## cubic ZrC12 [No. 225]
r²SCAN results
V/N: 7.1 Å3/atom

## trigonal Al2B6N5P3 [No. 156]
GFN1-xTB (tight binding) results
V/N: 9.7 Å3/atom

## HfVMo2N4 [P3m1]
PBEsol results
V/N: 9.9 Å3/atom

## tetragonal YCu2Sn2 [No. 129], +1% biaxial strain in the (001) plane
r2SCAN+D3(BJ)-ATM results
V/N: 20.2 Å3/atom

## Sr5CaO6 [C2/m], -1% biaxial strain in the (010) plane
rigid-ion Morse (force field) results
V/N: 16.2 Å3/atom

## Rb3RuH6 [Fm-3m], at 3 GPa
MACE-MPA-0 (machine-learned potential) results
V/N: 15.1 Å3/atom

## triclinic Nb2Ga3 [No. 2]
PBEsol results
remark: doubtful: it relaxed to a cell whose proportions differ from the given one's by over 8%
V/N: 16.2 Å3/atom

## tetragonal BaLi2O2 [No. 141]
rigid-ion Morse (force field) results
V/N: 16.3 Å3/atom